Simulation summary

With DFT (PBEsol), we obtain for magnesium metagermanate ilmenite a density of 4.908 g/cm³, a mean distance to the nearest neighbour of 1.904 Å, a lattice constant a of 4.965 Å, a lattice constant c of 13.78 Å and a shortest distance from Mg to another atom of 2.024 Å. In experiments on MgGeO3 (R-3), the density is 4.97 g/cm³ (ilmenite) and a = 4.933, c = 13.734 Å (ilmenite type, high-pressure phase).
With DFT (r2SCAN), we obtain for orthorhombic Ag4Au [No. 68] a density of 10.75 g/cm³, a mean distance to the nearest neighbour of 2.728 Å, a lattice constant a of 5.527 Å, a lattice constant b of 12.95 Å, a lattice constant c of 5.425 Å and a mean distance from the Ag site to its 4 nearest neighbours of 2.777 Å.